{"compound": "InCrBr2Cl", "space_group": "P4/mmm", "method": "HSE", "theoretical band gap [eV]": 0.00}
{"compound": "orthorhombic MgBeO₂", "space_group": "Pna2₁", "method": "GW (G0W0@r2SCAN)", "theoretical band gap [eV]": 8.09}